Th-Al compound Th2Al in I4/mcm, No. 140, (101) surface plane, 6.7 Å thick film by MACE-MPA-0 (machine-learned potential) -> surface formation energy 1.1 J m⁻²